Calculated properties

a silicon dangling bond back-bonded to three silicon atoms near the interface of HfSiO4 with Si(001) (0.6 Å into the Si from interface 1, the upper (001) face of Si against HfSiO4, total charge 0, reaction: Si• + H2S → Si-SH + H) was studied in r²SCAN+rVV10 (remark: one path at one site in one model; the released atom ends up bonded, not free; an end point may not be fully relaxed; the path dips below its start; not checked against measurements), where its initial-state energy, EIS, with the lone neutral dangling bond and H2S in the gas phase as the energy zero equals 0.02 eV.